Simulation summary

| Formula | Case | Theory | Remark | Metastable E(2+/+) - E_VBM [eV] | Metastable E_CBM - E(2+/+) [eV] |
|---|---|---|---|---|---|
| w-aluminium nitride | N vacancy paired with the H interstitial | HSE06 | the atom fills the vacancy | 3.45 | 2.15 |